Simulation summary

amorphous As17Se55Te28 was studied in r²SCAN, where its total dielectric constant (electronic + ionic) equals 15.220.
P-43m Cu3VSe4(110) on R-3m Ba3V2O8(01-12) was studied in r2SCAN+rVV10, where its interface separation energy equals 0.79 J/m2 and its interfacial dipole equals 2.30 eV.